r²SCAN + SOC predicts that electrons in Ag2InAlO4 [P-3m1] (remark: The undoped crystal's own electrons and holes change the coefficient by 10 μV/K or more up to 10¹⁸ per cm³ at 900 K, and the second set's often at heavier doping and lower temperature too. Those values hang on the gap, and on giving electrons and holes the same relaxation time. r2SCAN usually makes a gap too narrow. HSE06 gives these bands a gap of 2.03 eV) has a S (600 K, doping 1e+18 cm⁻³) of -466 μV/K, a S (600 K, doping 1e+19 cm⁻³) of -272 μV/K and a S (600 K, doping 1e+20 cm⁻³) of -105 μV/K.

r²SCAN + SOC gives p-type transport in ordered Cd0.8Zn0.2Te [R3m] (remark: The undoped crystal's own electrons and holes change the coefficient by 10 μV/K or more up to 10¹⁸ per cm³ at 900 K, and the second set's often at heavier doping and lower temperature too. Those values hang on the gap, and on giving electrons and holes the same relaxation time. r2SCAN usually makes a gap too narrow. HSE06 gives these bands a gap of 1.28 eV) a S (600 K, doping 1e+18 cm⁻³) of 542 μV/K, a S (600 K, doping 1e+19 cm⁻³) of 347 μV/K, a S (600 K, doping 1e+20 cm⁻³) of 174 μV/K and a S (600 K, doping 1e+21 cm⁻³) of 60 μV/K.

r²SCAN + SOC predicts that p-type transport in YAl3N4 [Cm] has a S (600 K, doping 1e+18 cm⁻³) of 749 μV/K, a S (600 K, doping 1e+19 cm⁻³) of 551 μV/K, a S (600 K, doping 1e+20 cm⁻³) of 352 μV/K and a S (600 K, doping 1e+21 cm⁻³) of 156 μV/K.

HSE06 + SOC predicts that p-type transport in CuScZrS4 [Imma] has a S (600 K, doping 1e+18 cm⁻³) of 628 μV/K, a S (600 K, doping 1e+19 cm⁻³) of 433 μV/K, a S (600 K, doping 1e+20 cm⁻³) of 243 μV/K and a S (600 K, doping 1e+21 cm⁻³) of 87 μV/K.

HSE06 + SOC gives electrons in CaBi2Se4 [R-3m] a S (600 K, doping 1e+18 cm⁻³) of -400 μV/K, a S (600 K, doping 1e+19 cm⁻³) of -215 μV/K and a S (600 K, doping 1e+20 cm⁻³) of -81 μV/K.

HSE06 + SOC predicts that holes in ThTa2O7 [C2/m] has a S (600 K, doping 1e+18 cm⁻³) of 707 μV/K, a S (600 K, doping 1e+19 cm⁻³) of 508 μV/K, a S (600 K, doping 1e+20 cm⁻³) of 311 μV/K and a S (600 K, doping 1e+21 cm⁻³) of 121 μV/K.

DFT-HSE06 predicts that electrons in the conduction band of HoAl3 [Pm-3m] has a S (600 K, doping 1e+18 cm⁻³) of 0 μV/K, a S (600 K, doping 1e+19 cm⁻³) of 0 μV/K, a S (600 K, doping 1e+20 cm⁻³) of 0 μV/K and a S (600 K, doping 1e+21 cm⁻³) of 0 μV/K.

r²SCAN + SOC predicts that p-type transport in ZnIr2Se4 [Fd-3m] (remark: The undoped crystal's own electrons and holes change the coefficient by 10 μV/K or more up to 10¹⁸ per cm³ at 600 K and up to 10¹⁹ at 900 K, and the second set's often at heavier doping and lower temperature too. Those values, of which some even have their sign reversed, hang on the gap, and on giving electrons and holes the same relaxation time. r2SCAN usually makes a gap too narrow. HSE06 gives these bands a gap of 1.59 eV) has a S (600 K, doping 1e+18 cm⁻³) of 765 μV/K, a S (600 K, doping 1e+19 cm⁻³) of 590 μV/K, a S (600 K, doping 1e+20 cm⁻³) of 392 μV/K and a S (600 K, doping 1e+21 cm⁻³) of 194 μV/K.

r²SCAN + SOC gives electrons in the conduction band of BaCu2GeS4 [P3121] a S (600 K, doping 1e+18 cm⁻³) of -550 μV/K, a S (600 K, doping 1e+19 cm⁻³) of -357 μV/K, a S (600 K, doping 1e+20 cm⁻³) of -191 μV/K and a S (600 K, doping 1e+21 cm⁻³) of -61 μV/K.

HSE06 + SOC predicts that holes in Sr5Se4S [I4/mmm] has a S (600 K, doping 1e+18 cm⁻³) of 581 μV/K, a S (600 K, doping 1e+19 cm⁻³) of 384 μV/K, a S (600 K, doping 1e+20 cm⁻³) of 197 μV/K and a S (600 K, doping 1e+21 cm⁻³) of 72 μV/K.

r²SCAN + SOC predicts that p-type transport in LaNb3O9 [P21/m] (remark: The holes are so heavy that they may hop rather than move in bands, which the calculation assumes) has a S (600 K, doping 1e+18 cm⁻³) of 841 μV/K, a S (600 K, doping 1e+19 cm⁻³) of 642 μV/K, a S (600 K, doping 1e+20 cm⁻³) of 444 μV/K and a S (600 K, doping 1e+21 cm⁻³) of 248 μV/K.

HSE06 + SOC gives electrons in the conduction band of Zn3SeS2 [Cc] a S (600 K, doping 1e+18 cm⁻³) of -364 μV/K, a S (600 K, doping 1e+19 cm⁻³) of -178 μV/K and a S (600 K, doping 1e+20 cm⁻³) of -54 μV/K.

r²SCAN + SOC gives electrons in Bi(SO3)F [P21/m] a S (600 K, doping 1e+18 cm⁻³) of -676 μV/K, a S (600 K, doping 1e+19 cm⁻³) of -478 μV/K, a S (600 K, doping 1e+20 cm⁻³) of -284 μV/K and a S (600 K, doping 1e+21 cm⁻³) of -118 μV/K.

r²SCAN + SOC predicts that electrons in SmH3 [P-3c1] (remark: The undoped crystal's own electrons and holes change the coefficient by 10 μV/K or more up to 10¹⁸ per cm³ at 300 K, up to 10¹⁹ at 600 K and up to 10¹⁹ at 900 K, and the second set's often at heavier doping and lower temperature too. Those values, of which some even have their sign reversed, hang on the gap, and on giving electrons and holes the same relaxation time. r2SCAN usually makes a gap too narrow. In the DFT code and without spin-orbit coupling, HSE06 gives these bands a gap of 0.43 eV) has a S (600 K, doping 1e+18 cm⁻³) of -1 μV/K, a S (600 K, doping 1e+19 cm⁻³) of -179 μV/K and a S (600 K, doping 1e+20 cm⁻³) of -115 μV/K.

r²SCAN + SOC predicts that holes in YSc(BO3)2 [R-3] has a S (600 K, doping 1e+18 cm⁻³) of 803 μV/K, a S (600 K, doping 1e+19 cm⁻³) of 605 μV/K, a S (600 K, doping 1e+20 cm⁻³) of 407 μV/K and a S (600 K, doping 1e+21 cm⁻³) of 214 μV/K.

r²SCAN + SOC gives electrons in beta-HfNBr [R-3m] a S (600 K, doping 1e+18 cm⁻³) of -653 μV/K, a S (600 K, doping 1e+19 cm⁻³) of -454 μV/K, a S (600 K, doping 1e+20 cm⁻³) of -256 μV/K and a S (600 K, doping 1e+21 cm⁻³) of -71 μV/K.

HSE06 + SOC gives p-type transport in pectolite (NaCa2Si3O8(OH)) (remark: The holes are so heavy that they may hop rather than move in bands, which the calculation assumes) a S (600 K, doping 1e+18 cm⁻³) of 832 μV/K, a S (600 K, doping 1e+19 cm⁻³) of 634 μV/K, a S (600 K, doping 1e+20 cm⁻³) of 436 μV/K and a S (600 K, doping 1e+21 cm⁻³) of 236 μV/K.

HSE06 + SOC predicts that p-type transport in RhTaO4 [I41md] has a S (600 K, doping 1e+18 cm⁻³) of 699 μV/K, a S (600 K, doping 1e+19 cm⁻³) of 500 μV/K, a S (600 K, doping 1e+20 cm⁻³) of 305 μV/K and a S (600 K, doping 1e+21 cm⁻³) of 128 μV/K.

HSE06 + SOC gives electrons in Ba4Nb2TeO12 [R3m] a S (600 K, doping 1e+18 cm⁻³) of -736 μV/K, a S (600 K, doping 1e+19 cm⁻³) of -538 μV/K, a S (600 K, doping 1e+20 cm⁻³) of -344 μV/K and a S (600 K, doping 1e+21 cm⁻³) of -171 μV/K.

r²SCAN + SOC predicts that electrons in the conduction band of CdAsP [I212121] (remark: The undoped crystal's own electrons and holes change the coefficient by 10 μV/K or more up to 10¹⁸ per cm³ at 900 K, and the second set's often at heavier doping and lower temperature too. Those values hang on the gap, and on giving electrons and holes the same relaxation time. r2SCAN usually makes a gap too narrow. HSE06 gives these bands a gap of 1.16 eV) has a S (600 K, doping 1e+18 cm⁻³) of -483 μV/K, a S (600 K, doping 1e+19 cm⁻³) of -290 μV/K and a S (600 K, doping 1e+20 cm⁻³) of -128 μV/K.

HSE06 + SOC predicts that p-type transport in BaHgS2 [Pmc21] has a S (600 K, doping 1e+18 cm⁻³) of 662 μV/K, a S (600 K, doping 1e+19 cm⁻³) of 464 μV/K, a S (600 K, doping 1e+20 cm⁻³) of 272 μV/K and a S (600 K, doping 1e+21 cm⁻³) of 109 μV/K.

r²SCAN + SOC gives p-type transport in alpha-BaZn2As2 (remark: The undoped crystal's own electrons and holes change the coefficient by 10 μV/K or more up to 10¹⁸ per cm³ at 600 K and up to 10¹⁹ at 900 K, and the second set's often at heavier doping and lower temperature too. Those values, of which some even have their sign reversed, hang on the gap, and on giving electrons and holes the same relaxation time. r2SCAN usually makes a gap too narrow. HSE06 gives these bands a gap of 0.72 eV) a S (600 K, doping 1e+18 cm⁻³) of 407 μV/K, a S (600 K, doping 1e+19 cm⁻³) of 317 μV/K, a S (600 K, doping 1e+20 cm⁻³) of 165 μV/K and a S (600 K, doping 1e+21 cm⁻³) of 55 μV/K.

r²SCAN + SOC gives electrons in the conduction band of anti-K2NiF4-type Ca4Sb2O a S (600 K, doping 1e+18 cm⁻³) of -441 μV/K, a S (600 K, doping 1e+19 cm⁻³) of -248 μV/K and a S (600 K, doping 1e+20 cm⁻³) of -97 μV/K.

HSE06 + SOC gives electrons in the conduction band of TlP5 (thallium pentaphosphide) [Pmc21] a S (600 K, doping 1e+18 cm⁻³) of -623 μV/K, a S (600 K, doping 1e+19 cm⁻³) of -426 μV/K, a S (600 K, doping 1e+20 cm⁻³) of -240 μV/K and a S (600 K, doping 1e+21 cm⁻³) of -81 μV/K.

r²SCAN + SOC gives p-type transport in Sn2P2Se6 (tin selenohypodiphosphate) [P21/c] (remark: The undoped crystal's own electrons and holes change the coefficient by 10 μV/K or more up to 10¹⁸ per cm³ at 900 K, and the second set's often at heavier doping and lower temperature too. Those values hang on the gap, and on giving electrons and holes the same relaxation time. r2SCAN usually makes a gap too narrow. HSE06 gives these bands a gap of 1.67 eV) a S (600 K, doping 1e+18 cm⁻³) of 673 μV/K, a S (600 K, doping 1e+19 cm⁻³) of 475 μV/K, a S (600 K, doping 1e+20 cm⁻³) of 282 μV/K and a S (600 K, doping 1e+21 cm⁻³) of 114 μV/K.

r²SCAN + SOC gives p-type transport in K2ZnGe2O6 [C2221] a S (600 K, doping 1e+18 cm⁻³) of 769 μV/K, a S (600 K, doping 1e+19 cm⁻³) of 570 μV/K, a S (600 K, doping 1e+20 cm⁻³) of 373 μV/K and a S (600 K, doping 1e+21 cm⁻³) of 184 μV/K.

r²SCAN + SOC gives p-type transport in Cu4In3AlSe8 [P1] (remark: The undoped crystal's own electrons and holes change the coefficient by 10 μV/K or more up to 10¹⁹ per cm³ at 600 K and up to 10²⁰ at 900 K, and the second set's often at heavier doping and lower temperature too. Those values, of which some even have their sign reversed, hang on the gap, and on giving electrons and holes the same relaxation time. r2SCAN usually makes a gap too narrow. HSE06 gives these bands a gap of 1.01 eV) a S (600 K, doping 1e+18 cm⁻³) of -113 μV/K, a S (600 K, doping 1e+19 cm⁻³) of 405 μV/K, a S (600 K, doping 1e+20 cm⁻³) of 282 μV/K and a S (600 K, doping 1e+21 cm⁻³) of 119 μV/K.

HSE06 + SOC gives electrons in NH4BePO4 [Pna21] a S (600 K, doping 1e+18 cm⁻³) of -503 μV/K, a S (600 K, doping 1e+19 cm⁻³) of -307 μV/K and a S (600 K, doping 1e+20 cm⁻³) of -130 μV/K.

r²SCAN + SOC gives p-type transport in BaNb2O3(PO4)2 [R-3m] a S (600 K, doping 1e+18 cm⁻³) of 795 μV/K, a S (600 K, doping 1e+19 cm⁻³) of 596 μV/K, a S (600 K, doping 1e+20 cm⁻³) of 398 μV/K and a S (600 K, doping 1e+21 cm⁻³) of 198 μV/K.

r²SCAN + SOC gives electrons in the conduction band of BiRuSe [P21/c] (remark: The undoped crystal's own electrons and holes change the coefficient by 10 μV/K or more up to 10¹⁹ per cm³ at 600 K and up to 10²⁰ at 900 K, and the second set's often at heavier doping and lower temperature too. Those values hang on the gap, and on giving electrons and holes the same relaxation time. r2SCAN usually makes a gap too narrow. HSE06 gives these bands a gap of 0.80 eV) a S (600 K, doping 1e+18 cm⁻³) of -213 μV/K, a S (600 K, doping 1e+19 cm⁻³) of -396 μV/K, a S (600 K, doping 1e+20 cm⁻³) of -237 μV/K and a S (600 K, doping 1e+21 cm⁻³) of -82 μV/K.

r²SCAN + SOC predicts that p-type transport in Cu2CdO4 [I41/amd] (remark: The undoped crystal's own electrons and holes change the coefficient by 10 μV/K or more up to 10¹⁹ per cm³ at 600 K and up to 10²⁰ at 900 K, and the second set's often at heavier doping and lower temperature too. Those values, of which some even have their sign reversed, hang on the gap, and on giving electrons and holes the same relaxation time. r2SCAN usually makes a gap too narrow. HSE06 gives these bands a gap of 2.40 eV) has a S (600 K, doping 1e+18 cm⁻³) of 319 μV/K, a S (600 K, doping 1e+19 cm⁻³) of 654 μV/K, a S (600 K, doping 1e+20 cm⁻³) of 466 μV/K and a S (600 K, doping 1e+21 cm⁻³) of 270 μV/K.

HSE06 + SOC gives p-type transport in C14H24Ag2F4O4S4 [P-1] a S (600 K, doping 1e+18 cm⁻³) of 710 μV/K, a S (600 K, doping 1e+19 cm⁻³) of 512 μV/K, a S (600 K, doping 1e+20 cm⁻³) of 313 μV/K and a S (600 K, doping 1e+21 cm⁻³) of 112 μV/K.